formula, system, theory, remark, result
"•N≡Ga2Al dangling bond with an added F, near the interface of Si3N4 on polar-face Al0.25Ga0.75N", "depth 1.1 Å in the Al0.25Ga0.75N, N-polar (000-1) face against Si3N4, interface 2", HSE06, one site in one model; one charge is only metastable; a lower structure may be missing; a nearby site is lower; a lower state of another sort isn't counted; involves a charge at which the stack's own anions bond to each other; the carrier is trapped on other atoms nearby; this method missed its lab check, +3/+2 CTL relative to the Al0.25Ga0.75N VBM -0.80 eV
H interstitial near SiO2 on both polar faces of Al0.25Ga0.75N, "3.4 Å into the Al0.25Ga0.75N from interface 1, the metal face, (0001), of Al0.25Ga0.75N against SiO2, bonded to 1 N at charge +1, bonded to 2 Al + 1 Ga at charge -1", HISS, "one site in one model; a metastable level in HSE06; the H stays a proton, with its electrons on the stack's own atoms; its depth differs with its charge; the same calculation in HSE06 missed its lab check", +1/0 CTL relative to the Al0.25Ga0.75N VBM 3.85 eV; 0/-1 CTL relative to the Al0.25Ga0.75N VBM 2.64 eV